DFT results

When InS6Sc3 in R3 is calculated with HSE06, the calculated smallest valence-to-conduction band separation at the same k-point is 2.83 eV and the calculated band gap in the presence of spin-orbit coupling is 2.38 eV. When AlHg2Pt5Si7 in R3m is calculated with r2SCAN, the K_0 is 134 GPa.